{"compound": "Fe2Co3NiPd2", "space_group": "#2", "method": "PBEsol", "remark": "doubtful: the cells may differ in a second way, such as a distortion that only some of them made, so their differences needn't come from the stated change", "mixing enthalpy with respect to C2/m Fe2Co3Ni3 and C2/m Fe2Co3Pd3 [meV per atom]": 19.99}